formula & space group & case & theory & quadrupole coupling eQVzz/h of ²⁷Al [MHz] & field-gradient asymmetry η & net spin on the atom (in its Voronoi cell) [electrons] & net s spin on the atom (in its PAW sphere) [electrons] & net p spin on the atom (in its PAW sphere) [electrons] & net d spin on the atom (in its PAW sphere) [electrons] \\
\hline
wurtzite AlN & No. 186 & complex of S replacing N and an Al vacancy, charge -1, spin 1/2, about C1 symmetry, nucleus: Al with 4 N at 1.87 to 1.89 Å, 1.87 Å from the atom with the most spin & HSE06 & 3.13 & 0.82 & -0.001 & -0.003 & -0.005 & 0.004 \\